First-principles data

BeAl$_{2}$SiN$_{4}$ [No. 7] by DFT-HSE06 => net moment 0.00 μB per atom
SrRu2O8 [I-4] by DFT-r2SCAN => net moment 0.18 μB per atom
Cs$_{6}$ZrTeF$_{8}$ [No. 225] by r2SCAN+rVV10 => net moment 0.00 μB per atom
In$_{3}$Te$_{2}$ [No. 164] by r2SCAN+rVV10 => net moment 0.00 μB per atom
Ta$_{3}$Pt [No. 129] by revTPSS => net moment 0.00 μB per atom
cubic perovskite BaCrO$_{3}$ [No. 221] by DFT-r2SCAN => net moment 0.00 μB per atom
CePt$_{8}$ [No. 155] by DFT-r2SCAN => net moment 0.00 μB per atom
Ag$_{2}$TiNb$_{2}$O$_{6}$F$_{4}$ [No. 7] by DFT-r2SCAN => net moment 0.00 μB per atom
GeSb2Te [R3m] by r2SCAN+D4 => net moment 0.00 μB per atom
Ca$_{2}$Ni$_{17}$ [No. 166] by DFT-r2SCAN => net moment 0.54 μB per atom
ScHf$_{7}$Pt$_{8}$Ge$_{8}$ [No. 216] by DFT-r2SCAN => net moment 0.00 μB per atom
ScTiNb$_{2}$C$_{3}$N [No. 11] by DFT-r2SCAN => net moment 0.00 μB per atom
Li$_{4}$CaW$_{3}$O$_{12}$ [No. 13] by DFT-PBEsol => net moment 0.00 μB per atom
Sn$_{2}$Te$_{3}$ [No. 166] by DFT-r2SCAN => net moment 0.00 μB per atom
SrBi$_{4}$ZnO$_{12}$ [No. 11] by r2SCAN+rVV10 => net moment 0.00 μB per atom
CrVO4-type InVO$_{4}$ by r2SCAN+U => net moment 0.00 μB per atom